rev-vdW-DF2 gives YHF in P4/nmm a magnetization M of 0.00 μB/atom.
r2SCAN predicts that rhombohedral MgAl₃ZrN₅ in No. 160 has an ε∞ (r2SCAN) of 5.53.
r2SCAN predicts that the (10-3) surface of Li5Al10Nb3V2N20 in P21 has a specific surface energy of 1.72 J/m2.
r2SCAN predicts that BeGeP2 in P-4m2 has a rigidity modulus of 71 GPa and a modulus of elasticity in tension of 170 GPa.
r²SCAN+U predicts that orthorhombic VO(AsO₄) in No. 62 has a volumetric mass density of 3.77 g cm⁻³ and a decomposition energy ΔEd (compound minus competing phases) of -18 meV atom⁻¹.
HSE06 with independent particles, at long wavelengths gives TlPdF5 in P212121 (wavelength: 193) a static refractive index (HSE06, independent-particle approximation) of 1.92 and a long-wavelength birefringence in the independent-particle approximation with HSE06 bands of 0.081.
r2SCAN predicts that Hg2WO4 in Pc has a calculated Kane energy EP of the lowest direct interband transition of 0.00 eV.
Boltzmann equation in r²SCAN gives rhombohedral Co₃RhSn₃Ge₃Te₆ in No. 146 a wave-like tunneling fraction of the lattice thermal conductivity at 300 K from the Boltzmann transport equation with r2SCAN of 3.20 %, a r2SCAN Boltzmann-transport lattice thermal conductivity anisotropy (highest/lowest direction) at 300 K of 1.08, a minimum principal component of κph(300 K) from the BTE at the r²SCAN level of 4.88 W m-1 K-1, an average frequency-normalised phonon linewidth at 300 K (Boltzmann transport, r2SCAN) of 0.58 % and a r2SCAN BTE lattice thermal conductivity at 300 K, averaged over x, y and z of 5.01 W m-1 K-1.